Calculated properties

We ran HSE06-D3(BJ)//r2SCAN+rVV10 on the etch step (*O)Si(CH3)3 + H2O(g) → (*O)Si(CH3)2(OH) + CH4(g) (H2O replacing CH3) on α-cristobalite SiO2(101) with 2.4 OSiMe3 and 2.4 OH per nm² (1.63 nm² cell) (remark: not checked against measurements) and found that its adsorption energy before reaction (negative if bound) is -0.74 eV, its ΔE$_{r}$ from isolated reactants to desorbed products is -1.53 eV and its energy of the adsorbed product state with respect to the separated reactants is -1.43 eV. When the reaction B2H6(g) → BH3* + BH3(g) (dissociative adsorption) at two neighbouring atoms of a step's edge (bare Si and bare Si) on Si(001)-(2×1):H surface with SB steps of the nonrebonded type, bare only at the reaction site (4.73 nm² cell) is calculated with HSE06-D3(BJ)//r2SCAN+rVV10 (remark: not checked against measurements), the adsorption energy before reaction (negative if bound) is -0.29 eV and the reaction energy after desorption of the gaseous product, relative to the separated reactants is 1.04 eV. When the etch step (*N)3Si(NH2) + HF(g) → (*N)3SiF + NH3(g) (HF replacing NH2) on amorphous Si$_{3}$N$_{4}$ functionalized with NH$_{2}$ (4.3/nm²) and NH (4.3/nm²) (at the Si that starts bonded to N at 1.73, N at 1.73, N at 1.79 and N at 1.79 Å, whose 1.73 Å bond breaks, 1.16 nm² cell) is calculated with r2SCAN+rVV10 (remark: not checked against measurements; one patch of a glass that a learned potential made; one site of one small amorphous model; the surface is metastable, as it has a lower form), the reactant adsorption energy (negative if bound) is -1.01 eV. When the etch step (*Ge)2(*GeH)GeH + HCl(g) → (*Ge)(*GeH)GeHCl + *GeH (HCl breaking the Ge-Ge back bond) on (100) germanium with a 2×1 dimer reconstruction and every dimer atom singly H-terminated (1.28 nm² cell) is calculated with r2SCAN+rVV10 (remark: not checked against measurements), the reactant adsorption energy (negative if bound) is -0.21 eV and the energy of the product state with respect to the non-interacting reactants is 0.14 eV. We ran rev-vdW-DF2//r2SCAN+rVV10 on the ligand transfer F* + SiHCl(CH3)2 → H* + SiFCl(CH3)2, which hands H to a top Hf atom (originally bonded to 5 F and 1 O) on amorphous HfO$_{2}$ with 6.7×10¹⁴ F atoms/cm² (1.19 nm² cell) (remark: not checked against measurements; one patch of a glass that a learned potential made; the surface is metastable, as it has a lower form) and found that its adsorption energy before reaction (negative if bound) is -0.85 eV, its ΔE$_{r}$ from isolated reactants to desorbed products is 0.75 eV, its energy of the adsorbed product state with respect to the separated reactants is 0.48 eV and its desorption energy of the volatile product is 0.27 eV. When the reaction SiH3Cl(g) → SiH2Cl* + H* (dissociative adsorption) at neighbouring atoms of two dimers in one row (bare Ge and bare Ge) on 2×1-reconstructed clean Si(001) (2.36 nm² cell) is calculated with RPBE//r2SCAN+rVV10 (remark: not checked against measurements), the adsorption energy before reaction (negative if bound) is 0.23 eV.